Computed values

| crystal | space group | case | functional | remark | result |
|---|---|---|---|---|---|
| hydrolytic cleavage of the silicon–oxygen bond of the SiO2 model compound SiF3-OSiH3 by H2O in an aqueous medium | - | in neat water with 6 additional explicit waters, associative route | ωB97M-V/SMD//B3LYP-D4 | this method missed its lab check; rough, as its top isn't a saddle | gas-phase electronic component of the free-energy barrier at 25 °C -73.5 kJ mol⁻¹; solvation part of ΔG_act (continuum model, T = 25 °C) 123.0 kJ mol⁻¹; contribution of the zero-point energy change to the free energy of activation at 25 °C -10.9 kJ mol⁻¹; thermal enthalpy contribution to the Gibbs free energy of activation at 25 °C 2.5 kJ mol⁻¹; ΔG‡ − ΔH‡ at 25 °C (entropic term, −TΔS‡) -9.3 kJ mol⁻¹ |
| NH2/H-terminated GaN(10-10) (one NH2 on each surface Ga, one H on each surface N) | - | band of the Ga-N stretch of NH2 bonded to Ga (2 modes per cell) at the reacting site before the step N-H* + SiMe3(NMe2) → N-SiMe3* + HNMe2, cell covering 1.0 square nanometres | r2SCAN+rVV10 | not checked against measurements | surface-normal component of the infrared intensity per cell 34 km/mol |
| amorphous indium zinc oxide with an atomic In:Zn ratio of 2:1 | - | O atom (neighbours In at 2.00 Å (which has 4 O), In at 2.12 Å (6 O), In at 2.16 Å (6 O); 2.0 Å from the defect) at an O vacancy (charge +2; the missing O was bonded to 3 In and 1 Zn; nearest metals In at 2.0 Å, Zn at 2.4 Å, In at 2.5 Å, In at 2.6 Å and Zn at 3.2 Å) | LAK ΔSCF on r2SCAN geometries | not checked against measurements; a learned potential made the glass; without the cell's charged background, about 0.2 eV higher per unit of positive charge | O 1s BE shift vs. mean O BE of the defect-free film 0.27 eV |
| NbN | P-6m2 | germanium impurity atoms dissolved, chemical potentials bounded by the elemental phases or spontaneous vacancy formation, competing compounds not considered | optB86b-vdW on r2SCAN geometries | the same calculation in r2SCAN missed its lab check; this route is in doubt | Q (V_N mechanism, equilibrium, Nb-rich, from the most stable site) 5.23 eV; Q (V_N mechanism, equilibrium, N-rich, from the most stable site) 12.56 eV |
| adsorbate-free 4H-SiC(11-20) surface | - | C atom (in C4H12NSi; bonded to 3 H and Si; one of 2 alike) of reacted SiMe3(NMe2) (split into C4H12NSi (on C and Si) and CH3 (on Si)), adsorption density 0.93 nm⁻² | HSE06 ΔSCF on r2SCAN+rVV10 geometries | its lab check passed, but had no case like this; other products may be lower | BE(C 1s) relative to E_vac of the surface prior to adsorption (single-line experimental calibration) 290.07 eV; C 1s BE shift from the substrate signal 2.18 eV |
| water-mediated scission of the Si-Si σ bond in Si(OH)3-Si(OH)3 in the aqueous phase (silicon cluster model) | - | in neat water with 3 additional explicit waters, associative route | B3LYP-D4/C-PCM | this method missed its lab check | Gibbs free energy rise ΔG (25 °C, between the two barrier-defining points of ωB97M-V) 117.3 kJ mol⁻¹ |
| insertion channel of the gas-phase GeH2 + WF6 reaction leading to W(GeH2F)F5 | - | - | PBE0-D3(BJ)//ωB97X-D3(BJ) | the same calculation in ωB97M-V missed its lab check on activation energies | enthalpy of the singlet transition state for step 1 of 2 relative to the separated reactants at 298 K 11.7 kJ mol⁻¹ |
| C | Fd-3m | argon at an interstitial site, uncharged defects at 1E20/cm3, 300 K, relaxation-time approx. | PBEsol (partly with r2SCAN force constants) + T-matrix and Boltzmann transport | the same calculation in r2SCAN missed its lab check; from a small supercell, whose images affect the defect strongly | frequency below which phonons contribute 50% of κL 5.0 THz; MFP below which phonons contribute 50% of the lattice thermal conductivity 1900 nm |